Computed values

amorphous In-Ga-Zn oxide (In:Ga:Zn = 2:1:3), Zn atom (neighbours O at 1.89, 1.96 and 1.97 Å; H at 1.74 Å; nearest metal Zn at 2.96 Å; 1.74 Å from the defect) at an O vacancy holding one H (charge +1; as H on metal; the missing O was bonded to 2 In and 2 Zn; nearest metals In at 1.9 Å, Zn at 1.9 Å, In at 2.4 Å, Zn at 2.4 Å and Zn at 3.7 Å) by LAK ΔSCF on r2SCAN geometries (remark: not checked against measurements; a learned potential made the glass; without the cell's charged background, about 0.2 eV higher per unit of positive charge) -> XPS chemical shift ΔE_b of the Zn 2p level relative to its mean in the defect-free film 0.36 eV
amorphous In-Ga-Zn-O (In:Ga:Zn = 2:2:1), O atom (bonded to 1 In and 2 Ga; 1.77 Å from the defect) at interstitial H (charge -1; as a hydroxyl; nearest metals Ga at 2.3 Å, In at 2.4 Å, In at 2.4 Å, Zn at 2.5 Å and Ga at 2.5 Å) by r2SCAN (remark: not checked against measurements; a learned potential made the glass; it may ionize in a larger cell; metals trap two of the electrons, and in HSE06 such forms are almost never as stable as charge +1; without the cell's charged background, about 0.2 eV higher per unit of positive charge; with the core hole its sign may differ) -> initial-state oxygen 1s core-electron binding energy minus its mean value in the film without defects 0.32 eV, O 1s binding energy shift in the initial-state approximation, relative to the same atom without the defect 0.08 eV
clean (100)-oriented MgO surface, surface Mg atom (bonded to 5 O, and to Cl of the adsorbate; 0.1 Å above the adsorbate-free surface's top heavy atom; one of 4 alike) beside intact adsorbed TiCl4, 0.71 nm⁻² coverage by HSE06 ΔSCF on r2SCAN+rVV10 geometries (remark: its lab check passed, but had no case like this; a bond of the surface opens) -> Mg 2p3/2 BE shift from the substrate signal 0.93 eV
gaseous RuH4, name: ruthenium tetrahydride by ωB97M-V without VV10//ωB97X-D3(BJ) -> molecular dipole moment 2.65 D
the reaction SiHN(C(CH3)(NCH3))(CH3)* → SiN(C(CH3)(NCH3))(CH3)* + H* on Si-terminated NiSi2(111) by harmonic transition-state theory on rev-vdW-DF2 (remark: this method missed its lab check on barriers) -> decadic logarithm of the forward rate coefficient in s⁻¹ at 200 °C 8.7, decadic logarithm of the forward rate coefficient in s⁻¹ at 300 °C 9.4, decadic logarithm of the forward rate coefficient in s⁻¹ at 400 °C 9.9, log10 of the reverse rate constant in s⁻¹ at 300 °C, per site at unit coverages 10.1
gaseous WF2⁻, quartet, anion of: tungsten difluoride by ωB97X-D3(BJ) (remark: a ground state's spin is unsure) -> Hirshfeld charge q(W) -0.30 e, Hirshfeld charge on each F atom -0.35 e, Hirshfeld N_α − N_β for the W atom 2.87, per-atom F Hirshfeld spin population 0.07
Ti substituted for Cu at the (211) twin boundary of θ-phase CuAl2, solute swapped for a Cu atom 0.7 Å from the plane of the boundary, one per 0.74 nm² of boundary area by r2SCAN (remark: not checked against measurements; a lower, rearranged form isn't counted) -> solute segregation energy, referenced to a substitutional site in bulk CuAl2 (negative values favour segregation) -0.73 eV
single W adatom on a pseudomorphic W monolayer on Ta(110) by RPBE (remark: not checked against measurements; the added element's arrangement is assumed) -> adatom migration barrier for hopping in the most favourable direction 1.125 eV
non-crystalline Ga-Zn oxide of metal composition Ga:Zn = 1:5, O atom (bonded to 4 Zn; 2.94 Å from the defect) at an O vacancy holding one H (charge +1; as H on metal; the missing O was bonded to 4 Zn; nearest metals Zn at 1.7 Å, Zn at 2.1 Å, Zn at 2.8 Å, Zn at 3.2 Å and Zn at 3.6 Å) by LAK on r2SCAN geometries (remark: such values missed their lab check; a learned potential made the glass; includes a lasting rearrangement of the glass) -> ¹⁷O C_Q -1.90 MHz
5-cation-layer unsupported (011) slab of polar Pmn2_1 HfO2, indexed with a = 3.4 Å, b = 5.1 Å, c = 3.8 Å, no adsorbates, positive and negative faces defined by the polarization of the unrelaxed slab by r2SCAN on r2SCAN+rVV10 geometries (remark: not checked against measurements) -> parent bulk phase energy with the monoclinic (P21/c) bulk set to zero 125.0 meV per cation
wurtzite Al0.67Sc0.33N alloyed with Mg and Hf at 8.33% and 8.33% of the cation sites, respectively, no applied stress, one quasirandom Al24Sc16Hf4Mg4N48 supercell, lowest-energy route found for polarity inversion of 48 f.u., path unconstrained by HSE06 on r2SCAN+rVV10 geometries (remark: not checked against measurements) -> ferroelectric switching energy barrier 16.4 meV per formula unit
non-crystalline In-Ga oxide of metal composition In:Ga = 3:1, O atom (bonded to 2 In and 2 Ga; to 3 In and 1 Ga without the defect; 2.39 Å from the defect) at interstitial H (charge -1; as H on metal; nearest metals In at 1.7 Å, Ga at 2.3 Å, In at 3.0 Å, Ga at 3.2 Å and Ga at 3.2 Å) by r2SCAN (remark: not checked against measurements; a learned potential made the glass; the structure isn't a minimum in HSE06; usually not the lowest form at this charge; includes a lasting rearrangement of the glass; without the cell's charged background, about 0.2 eV higher per unit of positive charge; with the core hole its sign may differ) -> initial-state oxygen 1s core-electron binding energy minus its mean value in the film without defects 0.09 eV, O 1s binding energy shift in the initial-state approximation, relative to the same atom without the defect -0.09 eV
amorphous InGaZnO4 of low density (5.53 g/cm³), Ga atom (bonded to 4 O; 3.67 Å from the defect) at interstitial H (charge +1; as a hydroxyl; nearest metals Zn at 2.3 Å, Ga at 2.5 Å, In at 2.6 Å, Zn at 2.8 Å and In at 2.9 Å) by HSE06 on r2SCAN geometries (remark: such values missed their lab check; a learned potential made the glass) -> ⁷¹Ga QCC (C_Q) -20.3 MHz
elementary step C2H5* + * → CH3CH* + H* on tetragonal WSi2(112) with Si termination by rev-vdW-DF2 (remark: the barrier may be too low, as DFT didn't follow the whole path) -> C-H bond length in the transition state (breaking bond) 1.74 angstrom, rigid-slab imaginary frequency at the first-order saddle point, given as a positive number 705 1/cm, Q_ads^TS (Bader, net) -1.08 e, ΔE_ZPE‡ for the forward reaction -0.16 eV
B-tantala, As_{Ta} defect by HSE06 (remark: a charge may not be stable; the host's gap is unsure) -> transition level ε(+1/0) measured from the VBM 0.88 eV, transition level ε(+1/0) measured down from the CBM 3.88 eV
bare Si(001)-2×1, band of the Sb-H stretch of SbH2 bonded to Si (the higher in wavenumber of 2 such; one mode per cell) at the reacting site after the step SbH3(g) → SbH2* + H* (at the two atoms of one dimer (bare Si and bare Si)), slab model with a cell area of 2.4 nm² by r2SCAN+rVV10 (remark: not checked against measurements; this method's intensities are noisy on Si and Ge, and weak ones by twofold or more; the product may have lower forms) -> infrared intensity per cell for polarization perpendicular to the surface 4.5 km/mol